Calculated properties

PBEsol gives AuAgPd2In2 (P3m1) (+3% biaxial strain in the (0001) plane) a N(E) within ~0.2 eV of EF of 0.378 states/eV per atom and an average in-plane normal stress (+ tensile, − compressive) of 6.855 GPa.